First-principles data

1. zinc-blende AlAs in F-43m, Sb substituting for As, 1 in 16: LDA (remark: doubtful: it includes the strain energy of another functional's geometry) substitutional energy 0.87 eV
2. CN$_{4}$Ta$_{2}$W$_{3}$ in P$\bar{6}$m2, #187, O atom occupying a C lattice site, on 1 of 4 sublattice sites: rSCAN density of electronic states g(E) within roughly 0.4 eV on either side of the Fermi level 0.361 states/eV per atom
3. γ-nickel, (111) face, film 12.0 angstroms in thickness: PBEsol work function 5.21 eV; vs lab value: work function 5.22 eV (fcc, single crystal, (111) face, thermionic emission)
4. BiGe$_{2}$Sb$_{3}$Se$_{8}$ in Cm, #8: PET-OMat-S (machine-learned potential) ΔH$_{f}$ -0.20 eV per atom
5. GeO2, (001) film, about 7 Å thick, with Sn for the outermost Ge: PBEsol IP 5.69 eV
6. MoN$_{2}$V in P6$_{3}$/mmc, #194, (10$\bar{1}$0) face, film 9.7 angstroms in thickness: r2SCAN density of electronic states g(E) within roughly 0.2 eV on either side of the Fermi level 0.553 states/eV per atom
7. GeSi3 in Pmc21, Sb substituting for Ge, 1 in 8: r2SCAN lattice parameter a 3.873 Å, b-axis length 6.769 Å, c-axis lattice parameter 6.408 Å, average distance from the dopant site to its 4 nearest neighbors 2.584 Å, volumetric strain based on volume per atom 1.563 %
8. tetragonal zirconium oxysulfide in P4/nmm, #129, (100) face, film 3.6 angstroms in thickness: r2SCAN theoretical minimum direct band gap 2.615 eV